DFT results

| Compound | Symmetry | Functional | Bulk modulus [GPa] | experiment |
|---|---|---|---|---|
| AgB₃O₅ | Pna2₁ | r²SCAN | 56 | - |
| beryl (Be₃Al₂Si₆O₁₈) | - | r²SCAN | 186 | bulk modulus 170 GPa (beryl, single crystal, isothermal, single-crystal XRD compression) |